Calculated properties

OFR2 run on Ni₂TiSi₂ (I4/mmm) finished: electronic density of states near the Fermi level (within about 0.2 eV) = 0.756 states/eV per atom
GFN1-xTB (tight binding) run on GeSiC (P3m1), external pressure of 3 GPa finished: electronic density of states near the Fermi level (within about 0.2 eV) = 0.200 states/eV per atom